Formula; System; Functional; Remark; Dopant or impurity segregation energy, bulk Rh substitutional site as zero (negative if trapped) [eV]
Pd impurity at the Sigma 11 (113) symmetric tilt boundary about [1-10] in fcc Rh; solute on the Rh site 2.3 Å away from the interface plane, boundary area of 0.84 nm² per solute atom; r²SCAN; this method missed its lab check; -0.02